Computed values

r2SCAN meta-GGA predicts that the B-H pair (B_{Al}–H_{i}) in wurtzite AlN (No. 186) (charge state +1) (remark: such values missed their lab check, which had only other elements) has a ΔEB(Al 2p) relative to the perfect crystal (initial state, mean of 2 atoms 3.4 Å from the defect centre) of 0.63 eV.

r2SCAN meta-GGA gives a substitutional Mo impurity at the Al site (Mo_{Al}) in alpha-Al2O3 (charge state +3) (remark: such values missed their lab check, which had only other elements) an Al 2p binding energy shift relative to defect-free bulk in the initial-state approximation (single atom 2.8 Å from the defect centre) of 1.53 eV, a ΔEB(Al 2p) relative to the perfect crystal (initial state, mean of 3 atoms 2.9 Å from the defect centre) of 1.40 eV and a ΔEB(Al 2p) relative to the perfect crystal (initial state, mean of 2 atoms 3.3 Å from the defect centre) of 1.19 eV.